DFT results

[rev-vdW-DF2] one Sn atom adsorbed on bare NiSi(010) (Pnma, b < a and b < c) (remark: the same calculation in r2SCAN+rVV10 missed its lab check on metal adatoms; probably depends on the cell's size; the thin slab distorts; the surface is metastable, as it has a lower form): ΔE_ads from the free atom (negative = exothermic) = -4.188 eV
[r2SCAN+rVV10] Ag monomer on Pt(100) (remark: this method missed its lab check on metal adatoms): ΔE_ads from the free atom (negative = exothermic) = -3.541 eV
[rev-vdW-DF2] Ge/W2N(001) (single adatom, clean surface, tetragonal β-Mo2N structure type) (remark: not checked against measurements; the surface is metastable, as it has a lower form): ΔE_ads from the free atom (negative = exothermic) = -5.259 eV
[HSE06+D3(BJ)//r2SCAN+rVV10] isolated nitrogen adatom on the clean (0001) face of alpha-phase Al2O3 (remark: not checked against measurements): ΔE_ads from the free atom (negative = exothermic) = -0.955 eV
[HSE06+D3(BJ)//r2SCAN+rVV10] single Mn adatom on monolayer h-BN under 1.5% of biaxial tension (remark: the same calculation in r2SCAN+rVV10 missed its lab check on metal adatoms): ΔE_ads from the free atom (negative = exothermic) = -0.305 eV
[RPBE] one Pd atom adsorbed on two epitaxial Pd monolayers constrained to the in-plane lattice of their Mo(110) substrate (remark: the same calculation in r2SCAN+rVV10 missed its lab check on metal adatoms; the adatom is partly embedded, or the surface buckles under it; probably depends on the cell's size; the added element's arrangement is assumed): ΔE_ads from the free atom (negative = exothermic) = -2.413 eV
[r2SCAN+rVV10] isolated Mo adatom on a pseudomorphic Ru monolayer on W(110) (remark: this method missed its lab check on metal adatoms; the slab's magnetism may be an artefact; the clean slab's structure differs between functionals; the added element's arrangement is assumed): ΔE_ads from the free atom (negative = exothermic) = -7.372 eV
[RPBE] one adsorbed Co atom on a (111)-oriented Ir substrate compressed by 3% along both in-plane directions (remark: the same calculation in r2SCAN+rVV10 missed its lab check on metal adatoms): ΔE_ads from the free atom (negative = exothermic) = -3.278 eV
[HSE06+D3(BJ)//r2SCAN+rVV10] single Sn adatom on a MoSe2 monolayer (remark: the same calculation in r2SCAN+rVV10 missed its lab check on metal adatoms): ΔE_ads from the free atom (negative = exothermic) = -1.320 eV
[r2SCAN+rVV10] Ni/ML-MoS2 (single adatom) at 3% biaxial tension (remark: this method missed its lab check on metal adatoms): ΔE_ads from the free atom (negative = exothermic) = -3.391 eV
[r2SCAN+rVV10] single Co adatom on Ru(0001) with 0.25 ML Au substituted into the top layer (remark: this method missed its lab check on metal adatoms; the slab's magnetism may be an artefact; the added element's arrangement is assumed): ΔE_ads from the free atom (negative = exothermic) = -3.968 eV
[RPBE] isolated H adatom on the bare TiC(100) surface (remark: not checked against measurements): ΔE_ads from the free atom (negative = exothermic) = -2.618 eV
[PBEsol] a single Cu adatom on Ag(111) under 1.5% of biaxial compression (remark: the same calculation in r2SCAN+rVV10 missed its lab check on metal adatoms): ΔE_ads from the free atom (negative = exothermic) = -2.713 eV
[rev-vdW-DF2] isolated V adatom on the bare TiN(100) surface (remark: the same calculation in r2SCAN+rVV10 missed its lab check on metal adatoms; the program warned about an electronic state): ΔE_ads from the free atom (negative = exothermic) = -2.771 eV
[PBEsol] a single Fe adatom on Pd(111) (remark: the same calculation in r2SCAN+rVV10 missed its lab check on metal adatoms): ΔE_ads from the free atom (negative = exothermic) = -4.646 eV
[RPBE] Ga monomer on Au(111) (remark: the same calculation in r2SCAN+rVV10 missed its lab check on metal adatoms): ΔE_ads from the free atom (negative = exothermic) = -2.340 eV